optB88-vdW predicts that Cu₅Ni(010) surface (space group Cmmm) (10.6 Å slab) has a vacuum work function of 4.73 eV.

PBEsol predicts that Ga₃AsSb₂(100) surface (space group I4̄m2) (6.3 Å slab) (remark: doubtful) has a vacuum work function of 4.64 eV.

vdW-DF-C09 gives an isolated sheet of ordered HfSe₁.₅Te₀.₅ (space group Cm) (2-layer stack) (remark: doubtful) a vacuum work function of 5.02 eV.

rev-vdW-DF2 predicts that a neutral vacancy on the Ta sublattice (V_{Ta}) in a sheet of TaS₂ (periodic cell with 36 atoms) has a vacuum work function of 5.42 eV.

r2SCAN gives CuPtHf₂(110) surface (space group P4/mmm) (4.7 Å slab) a vacuum work function of 4.07 eV.

PBEsol predicts that a (010)-oriented film of MnCoP₂ (slab thickness of about 10 Å, surface indexed in the ordered cell) (remark: doubtful: a missing or small moment may come from starting with too little spin, or none) has a vacuum work function of 4.93 eV.

PBEsol gives ordered Ta₀.₅Nb₀.₅C(101̄0) surface (space group P3̄m1) (16.2 Å slab) a vacuum work function of 4.67 eV.

PBE gives the (110) surface of β-Cu2P2O7 (space group C2/m) (10.4 Å film) (remark: doubtful) a vacuum work function of 6.49 eV.